Simulation summary

Formula & Symmetry & Case & Functional & Remark & Substitution energy [eV] \\
\hline
ordered Hg$_{0.4}$Zn$_{0.6}$S$_{0.8}$Se$_{0.2}$ & Cm & substitutional Sb impurity at the S site (site 3 of 4), 1 in every 20 substituted & PET-MAD-S 1.6 (machine-learned potential) & - & 2.21 \\
Mo$_{5}$B$_{2}$P & Fmmm & substitutional C impurity at the B site, 1 in every 8 substituted & HSE06 & - & 1.92 \\
Hf4FeGa & P4/mcc & Sn substituting for Ga, 1 in 4 & r²SCAN & - & 0.24 \\
RbTlS & P3m1 & substitutional I impurity at the S site, 1 in every 9 substituted & HSE06 & doubtful & 0.64 \\
D019 Fe$_{3}$Sn & - & substitutional Cr impurity at the Fe site, 1 in every 18 substituted & r2SCAN+rVV10 & doubtful: it includes the strain energy of another functional's geometry & 0.78 \\
YScO$_{3}$ & R3 & substitutional Ti impurity at the Sc site (site 2 of 2), 1 in every 8 substituted & r2SCAN+rVV10 & - & 2.06 \\
YAgAl & P31m & substitutional Pb impurity at the Ag site (next to 6 Al and 3 Y), 1 in every 9 substituted & GGA-PBEsol & - & 0.82 \\
TiNb2Si2 & P4/mbm & In substituting for Si, 1 in 12 & HSE06 & - & 2.86 \\